{"compound": "interstitial O near the interface of orthorhombic Hf0.5Zr0.5O2(100) on amorphous SiO2", "system": "4.4 Å into the amorphous SiO2 from interface 1, bonded to 2 Si at charge 0, bonded to 2 Si at charge -2", "method": "TASK", "remark": "one site in one model; the defect moves or rebonds away from this site; the same calculation in HSE06 missed its lab check", "transition level above valence band of orthorhombic Hf0.5Zr0.5O2 (0/-1) [eV]": 2.02}